Computed values

ordered Hf0.75Zr0.25N (space group Pm-3m) | SevenNet-l3i5 (machine-learned potential) | volume per atom 11.8 Å^3/atom